First-principles data

According to transition-state theory on rev-vdW-DF2//r2SCAN+rVV10, the reaction [C4H10O3P]* + Mo(CO)6 → [C4H10O3P]Mo(CO)5* + CO at a full inhibitor layer of butylphosphonic acid (bound by BuPO3H2 + OH* → PC4H10O3* + H2O; 3.4 per nm²), less one molecule per cell, on amorphous SiO2 with 4.1 OH per nm² (1.45 nm² cell, gas at 10 Pa) (remark: not checked against measurements; one patch of a glass that a learned potential made; the separated products may be too high; the slab has a lower form; with estimated vibrations) has an Arrhenius desorption energy E_des of the gaseous product, T = 250 °C of 0.08 eV and a log10 of the desorption rate constant of the gaseous product in s⁻¹ at 250 °C of 12.8.
At the transition-state theory on r2SCAN+rVV10 level, the reaction BuPO3H2* → BuPO3H2 at a full inhibitor layer of butylphosphonic acid (bound by BuPO3H2 + OH* → PC4H10O3* + H2O; 3.4 per nm²) on amorphous TiO2 with 4.1×10¹⁴ OH/cm² (1.46 nm² supercell) (remark: this method missed its lab check on layers' densities and losses; one patch of a glass that a learned potential made; with estimated vibrations) shows an Arrhenius desorption energy E_des of the gaseous product, T = 250 °C of 1.39 eV, a base-10 logarithm of the Arrhenius A factor for release of the gaseous product from the surface, in s⁻¹, at 250 °C of 19.7 and a log10 of the desorption rate constant of the gaseous product in s⁻¹ at 250 °C of 6.3.
At the transition-state theory on HSE06-D3(BJ)//r2SCAN+rVV10 level, the reaction O-H* + AlMe2(OiPr) → O-AlMe2* + iPrOH (AlMe2(OiPr) = isopropoxodimethylaluminium) at a full inhibitor layer of (dimethylamino)trimethylsilane (bound by SiMe3(NMe2) + H* → SiC3H9* + C2H7N; 2.7 per nm²) on amorphous Al2O3 with 7.2×10¹⁴ OH/cm² (A = 1.11 nm², P = 10 Pa) (remark: not checked against measurements; one patch of a glass that a learned potential made; the slab has a lower form; with estimated vibrations) shows an Arrhenius desorption energy E_des of the gaseous product, T = 250 °C of 0.79 eV and a log10 of the desorption rate constant of the gaseous product in s⁻¹ at 250 °C of 10.5.
According to transition-state theory on r2SCAN+rVV10, the reaction [C4H4N]* + HfCp(NMe2)3 → NMe2* + [C4H4N]Hf(C5H5)(NMe2)2 (HfCp(NMe2)3 = (cyclopentadienyl)tris(dimethylamido)hafnium) at a full inhibitor layer of pyrrole (bound by pyrrole + OH* → C4H4N* + H2O; 3.3 per nm²), less one molecule per cell, on amorphous HfO2 with 6.7×10¹⁴ OH/cm² (A = 1.19 nm², P = 10 Pa) (remark: not checked against measurements; one patch of a glass that a learned potential made; with estimated vibrations) has an Arrhenius desorption energy E_des of the gaseous product, T = 250 °C of 1.14 eV, a base-10 logarithm of the Arrhenius A factor for release of the gaseous product from the surface, in s⁻¹, at 250 °C of 20.3 and a log10 of the desorption rate constant of the gaseous product in s⁻¹ at 250 °C of 9.4.
According to transition-state theory on HSE06-D3(BJ)//r2SCAN+rVV10, the reaction Ru(tmm)(CO)3 → Ru(tmm)(CO)2* + CO (Ru(tmm)(CO)3 = tricarbonyl(trimethylenemethane)ruthenium) on non-crystalline Si3N4 with 4.3 surface NH2 and 4.3 surface NH per square nanometer (A = 1.16 nm², P = 10 Pa) (remark: not checked against measurements; its edge-sharing tetrahedra may be unusually reactive; one patch of a glass that a learned potential made; the slab has a lower form) has an Arrhenius desorption energy E_des of the gaseous product, T = 250 °C of 0.14 eV and a log10 of the desorption rate constant of the gaseous product in s⁻¹ at 250 °C of 12.9.
At the transition-state theory on rev-vdW-DF2//r2SCAN+rVV10 level, the reaction OH* + H2 → H* + H2O on TiN(111) covered by a complete O layer continuing the N sublattice, with H on one third of the O atoms (A = 0.93 nm², P = 10 Pa) (remark: not checked against measurements) shows an Arrhenius desorption energy E_des of the gaseous product, T = 250 °C of 0.49 eV and a log10 of the desorption rate constant of the gaseous product in s⁻¹ at 250 °C of 10.8.
According to transition-state theory on optB88-vdW//r2SCAN+rVV10, the reaction OH* + Hacac → acac* + H2O (Hacac = acetylacetone (enol)) on amorphous WO3 with 4.1 OH per nm² (a model of tungsten's native oxide) (1.46 nm² cell, gas at 10 Pa) (remark: not checked against measurements; one patch of a glass that a learned potential made; other bonds change too; with estimated vibrations) has an Arrhenius desorption energy E_des of the gaseous product, T = 250 °C of 0.44 eV and a log10 of the desorption rate constant of the gaseous product in s⁻¹ at 250 °C of 12.2.
According to transition-state theory on ωB97M-V//r2SCAN+rVV10, the reaction O-H* + Hf(NMe2)4 → O-Hf(NMe2)3* + HNMe2 (Hf(NMe2)4 = tetrakis(dimethylamido)hafnium) at a full inhibitor layer of butanethiol (bound by BuSH + OH* → C4H9S* + H2O; 3.1 per nm²), less one molecule per cell, on amorphous Ta2O5 with 4.7×10¹⁴ OH/cm² (A = 1.27 nm², P = 10 Pa) (remark: not checked against measurements; an upper limit; one patch of a glass that a learned potential made; other bonds change too; the slab has a lower form; with estimated vibrations) has an Arrhenius desorption energy E_des of the gaseous product, T = 250 °C of 1.80 eV and a log10 of the desorption rate constant of the gaseous product in s⁻¹ at 250 °C of 0.9.